Simulation summary

At the optB88-vdW level, CaRh3Sn2 (space group #191) (remark: doubtful) shows a D(E) averaged from about 0.2 eV below to about 0.2 eV above EF of 0.390 states/eV per atom. According to r²SCAN+SOC, Hf2Pd3Au4 (space group #12) has a D(E) averaged from about 0.2 eV below to about 0.2 eV above EF of 0.297 states/eV per atom. At the HSE level, Cu2HgPbS2Te2 (space group #42) (same cell size and shape as Cu2HgGeS2Te2) shows a D(E) averaged from about 0.2 eV below to about 0.2 eV above EF of 0.062 states/eV per atom. According to HSE, Hf3Ti3GeSi2 (space group #189) has a D(E) averaged from about 0.2 eV below to about 0.2 eV above EF of 0.364 states/eV per atom, a Hill shear modulus of 98.63 GPa, a Young's modulus (Voigt–Reuss–Hill average) of 243.5 GPa, an elastic stiffness constant C11 of 289.3 GPa, an elastic stiffness constant C12 of 76.64 GPa and an elastic stiffness constant C13 of 110.7 GPa.